Compound; System; Theory; Mean N–O bond length over 2 bonds for the other of the two N atoms in the defect [Å]; Interatomic distance d_N–O averaged over 2 O atoms adjacent to one member of the defect's N pair [Å]
monoclinic HfO2; N at an interstitial site next to N at an interstitial site (N_i–N_i), Ci configuration in charge state +4; RPBE at r²SCAN's lattice; 1.425; 1.425